DFT results

formula & symmetry & functional & magnetization M [Bohr magnetons per atom] \\
\hline
AlCr2 & I4/mmm, #139 & r²SCAN & 0.00 \\
Ga2Zn5Cu4Ni2 & R-3m, #166 & r²SCAN & 0.00 \\
ZnCuSiP5 & I-4, #82 & r²SCAN & 0.00 \\
LiNO3 & R-3c, #167 & r²SCAN & 0.00 \\
AgBa2Li2AsTe2 & P63/mmc, #194 & r²SCAN+rVV10 & 0.00 \\
CuHg2AlTe4 & Pmn21 & r²SCAN+rVV10 & 0.00 \\
Zr6CsSe8 & Pmm2, #25 & r²SCAN & 0.00 \\
CuAgBaSiSe4 & I-4, #82 & HSEsol & 0.00 \\